[PET-OMat-S (machine-learned potential)] Hf6CuZn5 [C2/m], Au substituting for Zn (site 1 of 3), 1 in 10: energy of substitution = -0.32 eV
[DFT-LDA] PbMg2Se2Te [Cmc21]: cell volume per atom = 30.8 Å³/atom
[SevenNet-0 (machine-learned potential)] CaHSBr [P63mc], chlorine dopant on a bromine site, substituted fraction x = 1/18: energy of substitution = -0.34 eV
[HSE06 hybrid DFT] nickel(II) pyrophosphate [C2/m], neutral oxygen-site vacancy (site 2 of 3), periodic cell with 33 atoms (remark: not the ground state): mean outward relaxation of the nearest neighbours around the defect = -0.181 Å, displacement d_max of the most displaced host atom = 0.189 Å
[vdW-DF-cx] ZrV2Ga4 [I4/mmm]: DOS near EF (about ±0.4 eV) = 0.488 states/eV per atom
[HSE06 hybrid DFT] (010) Zr8CN2 surface [C2/m], 3.8 Å thin film: DOS near EF (about ±0.2 eV) = 0.859 states/eV per atom
[r2SCAN+rVV10] (100) Au3Lu surface [Pmmn], 4.9 Å thin film: workfunction = 4.42 eV
[r2SCAN meta-GGA] Zr5HfSi3 [Amm2]: cell volume per atom = 19.7 Å³/atom
[DFT (PBEsol)] calcium hexafluorotitanate [Fm-3m], oxygen dopant on a fluorine site, substituted fraction x = 1/24: energy of substitution = 4.11 eV
[r2SCAN+rVV10] LiMgBN2 [I-4m2], neutral Mg vacancy, 45-atom cell: net spin magnetisation per cell = 2 μ_B, max. atomic spin moment ms = 0.203 μ_B
[HSE06 hybrid DFT] Hg3BeS4 [I-42m]: calculated widest gap in the density of states around EF = 1.452 eV, calculated highest occupied to lowest unoccupied eigenvalue gap = 1.452 eV
[HSEsol] GdFe2B2 [I4/mmm], (101) surface, 6.7 Å film: workfunction = 4.67 eV
[v2-sregTM] Ni2NbSi2 [I4/mmm], neutral niobium antisite on the nickel site, periodic cell with 25 atoms: DOS near EF (about ±0.4 eV) = 0.492 states/eV per atom
[BEEF-vdW] Co2WSi2 [Fmmm]: cell volume per atom = 12.4 Å³/atom
[DFT (PBEsol)] Au5V [P2/m]: DOS near EF (about ±0.4 eV) = 0.783 states/eV per atom, spin polarisation of the electronic states near the Fermi level = 45.69 %, Hill-averaged shear modulus GH = 35.37 GPa, Young's modulus (Voigt–Reuss–Hill average) = 99.06 GPa, max. atomic spin moment ms = 2.239 μ_B, Poisson's ratio νH in the Hill approximation = 0.400
[HSE06 hybrid DFT] (10-11) Al6Cu7 surface [R-3m], 12.4 Å thin film: workfunction = 4.50 eV
[DFT (PBEsol)] (100) Bi2In3Ba2 surface [C2/m], 5.8 Å thin film: DOS near EF (about ±0.2 eV) = 0.383 states/eV per atom
[EAM (force field)] AlAu6Ag2 [Immm]: cell volume per atom = 16.8 Å³/atom
[HSEsol] TiHf2SiO8 [I-4m2], aluminum dopant on a silicon site, substituted fraction x = 1/4: calculated widest gap in the density of states around EF = 4.748 eV, calculated highest occupied to lowest unoccupied eigenvalue gap = 0.521 eV, net spin magnetisation per cell = 1 μ_B, max. atomic spin moment ms = 0.187 μ_B
[DFT (PBEsol)] Pt4Ni2CoFe [I4/mmm]: DOS near EF (about ±0.4 eV) = 1.148 states/eV per atom, spin polarisation of the electronic states near the Fermi level = -50.82 %, Hill-averaged shear modulus GH = 112.6 GPa, Young's modulus (Voigt–Reuss–Hill average) = 293.6 GPa, highest zone-center phonon frequency of the computed cell = 254.0 cm⁻¹, max. atomic spin moment ms = 3.112 μ_B
[HSE06 hybrid DFT] (100) GaSc5Te4 surface [I4/m], 9.1 Å thin film: DOS near EF (about ±0.2 eV) = 0.518 states/eV per atom
[HSE06 hybrid DFT] W4CrSc [Cm]: heat of formation = 0.35 eV/atom
[HSE06 hybrid DFT] Sc3Pt2In [P4/mmm], (101) surface, 9.4 Å film: DOS near EF (about ±0.2 eV) = 0.441 states/eV per atom
[WC] AuInBi [P3m1], (11-20) surface, 7.0 Å film: workfunction = 4.18 eV